First-principles data

HSE06 gives F6 Li2 Sn1 (P-31m, #162) a cell volume per atom of 10.9 Å³ per atom. PBEsol predicts that Ga1 In6 P7 (R3, #146) has an average electron effective mass of 0.05 m0.